{"formula": "surface reaction SiHF3_ads → SiHF2_ads + F_ads on single-crystal Mo(110)", "xc": "RPBE//rev-vdW-DF2", "remark": "the path may rise further; it probably has a faster way to split; only an estimate, as no saddle converged; the top lies below the separated reactants or products", "ETS relative to the gas-phase reactant [eV]": 0.14}
{"formula": "the reaction RuO4* → RuO3* + O* on Ru(0001) precovered with 11.8 Si per nm²", "case": "1.02 nm² cell", "xc": "RPBE//rev-vdW-DF2", "remark": "the layer has a lower arrangement that the search missed; the barrier may be too high, as the path starts above the reactants' lowest state; the saddle has no imaginary mode on a rigid slab; the surface itself rearranges; the layer rearranges into a lower form than its reference", "ETS relative to the gas-phase reactant [eV]": -6.71}